According to r2SCAN, Zn at the Σ13 (431)[-111] symmetric tilt grain boundary in fcc Cu (one solute atom per 0.98 nm²) (remark: not checked against measurements) has a free-surface segregation energy from a substitutional site in bulk Cu (negative if bound) (solute at its most stable site on either fracture surface) of -0.37 eV.